Computed values

| Crystal | Symmetry | System | Functional | Perpendicular strain ε<sub>⊥</sub> along the (0001) normal [%] |
|---|---|---|---|---|
| Y<sub>2</sub>Sc<sub>2</sub>Al<sub>3</sub>N<sub>7</sub> (yttrium scandium aluminum nitride) | R-3m | under biaxial strain of +3.6% in the (0001) plane | PBE | -1.415 |
| wurtzite MgTe | - | under biaxial strain of -3.6% in the (0001) plane | PBEsol | 3.271 |
| ordered Zr<sub>0.5</sub>Ti<sub>0.5</sub>SSe | P3m1 | under biaxial strain of -1% in the (0001) plane | PBE+D3(BJ) | 0.769 |
| Ta<sub>3</sub>AlC<sub>2</sub> (tantalum aluminum carbide) | P6<sub>3</sub>/mmc | under biaxial strain of +3.6% in the (0001) plane | r2SCAN | -2.907 |
| CdZn<sub>2</sub>S<sub>3</sub> (cadmium zinc sulfide) | R3 | under biaxial strain of +2% in the (0001) plane | PBE | -1.329 |
| anti-CdI2-type Ta<sub>2</sub>C | - | under biaxial strain of -1% in the (0001) plane | PBEsol | 0.596 |
| ScInN2 | R-3m | +1% biaxial strain in the (0001) plane | PBE | -0.492 |
| Hf3MoC4 | R-3m | +2.25% biaxial strain in the (0001) plane | PBEsol | -1.423 |
| BaCa<sub>2</sub>F<sub>6</sub> (barium calcium fluoride) | P-3m1 | under biaxial strain of -0.8% in the (0001) plane | PBEsol | 0.733 |
| ordered Sn<sub>0.2</sub>Si<sub>0.8</sub>C | R3m | under biaxial strain of -1.5% in the (0001) plane | PBEsol | 0.379 |
| ordered W<sub>0.5</sub>Mo<sub>0.5</sub>N | P-3m1 | under biaxial strain of +0.8% in the (0001) plane | PBE | -0.512 |
| ordered W<sub>0.5</sub>Mo<sub>0.5</sub>STe | P3m1 | under biaxial strain of -0.75% in the (0001) plane | PBE+D3(BJ) | 0.284 |
| NbVN<sub>2</sub> (niobium vanadium nitride) | P3m1 | under biaxial strain of -0.5% in the (0001) plane | PBE | 0.211 |
| rhombohedral perovskite GaLaO<sub>3</sub> | - | under biaxial strain of -1.2% in the (0001) plane | PBE | 0.800 |
| Ge<sub>2</sub>SbAlSe<sub>5</sub> | P3m1 | under biaxial strain of -0.8% in the (0001) plane | rev-vdW-DF2 | 0.704 |
| Mn3PtNi2Sb3 | P3m1 | -2% biaxial strain in the (0001) plane | PBEsol | 2.046 |
| RbCd<sub>4</sub>As<sub>3</sub> (rubidium cadmium arsenide) | R-3m | under biaxial strain of +2% in the (0001) plane | PBE | -1.434 |
| 4H-ZnS | P63mc | -2.25% biaxial strain in the (0001) plane | PBEsol | 1.469 |
| TaMoS<sub>2</sub>Se<sub>2</sub> | P-6m2 | under biaxial strain of -2% in the (0001) plane | PBE+D3(BJ) | 0.586 |
| Cu<sub>3</sub>TeS<sub>3</sub>Cl | R3m | under biaxial strain of +3% in the (0001) plane | PBEsol | -2.096 |
| InGaAsSb | R3m | -1% biaxial strain in the (0001) plane | LDA | 0.638 |
| Ru2Ir5Co5 | P3m1 | -2.25% biaxial strain in the (0001) plane | PBEsol | 1.603 |
| MgZnPI | P3m1 | under biaxial strain of +0.8% in the (0001) plane | PBEsol | -0.424 |
| ordered Hf<sub>0.5</sub>Zr<sub>0.5</sub>Se<sub>2</sub> | R-3m | under biaxial strain of +0.5% in the (0001) plane | PBEsol | -0.316 |
| FeAl<sub>2</sub>F<sub>9</sub> (iron aluminum fluoride) | P-3m1 | under biaxial strain of +1% in the (0001) plane | PBE | -1.057 |
| NbV<sub>2</sub>MoS<sub>6</sub> (niobium vanadium molybdenum sulfide) | R3 | under biaxial strain of +0.5% in the (0001) plane | PBEsol | -0.561 |
| berlinite AlPO<sub>4</sub> | P3<sub>1</sub>21 | under biaxial strain of +1% in the (0001) plane | PBE | -0.297 |
| Sr<sub>3</sub>VMnO<sub>8</sub> (strontium vanadium manganese oxide) | R3m | under biaxial strain of +2% in the (0001) plane | PBEsol | -1.281 |
| Fe<sub>5</sub>CuSe<sub>6</sub> (iron copper selenide) | R-3 | under biaxial strain of +0.5% in the (0001) plane | PBE | -0.230 |
| MoSSe | P3m1 | -0.5% biaxial strain in the (0001) plane | PBE+D3(BJ) | 0.185 |
| intermetallic VAl<sub>5</sub> | R-3c | under biaxial strain of +1% in the (0001) plane | PBE | -0.467 |
| RuCoSi<sub>2</sub>Sb<sub>2</sub> | R3m | under biaxial strain of +0.5% in the (0001) plane | PBEsol | -0.737 |